crystal  symmetry  case  functional  remark  result
polar orthorhombic HfO2  Pca21, orthorhombic  K interstitial  HSE06  this charge state isn't settled  distance from the K atom to its nearest neighbour, O (charge -1) 2.26 Å
low quartz (SiO2)  -  K on the Si site  HSE06  this charge state isn't settled  distance from the K atom to its nearest neighbour, O (charge -3) 2.38 Å; displacement of the K atom from the lattice site (charge -3) 0.40 Å
GaInZnO4  R3m, rhombohedral  K on the Ga site  DD-RSH-CAM  -  distance from the K atom to its nearest neighbour, O (charge 0) 2.30 Å; displacement of the K atom from the lattice site (charge 0) 0.67 Å; distance from the K atom to its nearest neighbour, O (charge -1) 2.30 Å; displacement of the K atom from the lattice site (charge -1) 0.03 Å; distance from the K atom to its nearest neighbour, O (charge -2) 2.30 Å; displacement of the K atom from the lattice site (charge -2) 0.11 Å
tetragonal perovskite TiBaO3  -  K on the Ba site  DD-RSH-CAM  the perfect host is probably unstable at 0 K; this charge state isn't settled  distance from the K atom to its nearest neighbour, O (charge +1) 2.48 Å; displacement of the K atom from the lattice site (charge +1) 0.17 Å; distance from the K atom to its nearest neighbour, O (charge -1) 2.80 Å; displacement of the K atom from the lattice site (charge -1) 0.03 Å
Aurivillius-phase Ta2Bi2SrO9  Cmc21, orthorhombic  K on the Bi site  r2SCAN  this charge state isn't settled  distance from the K atom to its nearest neighbour, O (charge +3) 2.58 Å; displacement of the K atom from the lattice site (charge +3) 0.97 Å; distance from the K atom to its nearest neighbour, O (charge +2) 2.68 Å; displacement of the K atom from the lattice site (charge +2) 0.99 Å; distance from the K atom to its nearest neighbour, O (charge +1) 2.61 Å; displacement of the K atom from the lattice site (charge +1) 0.82 Å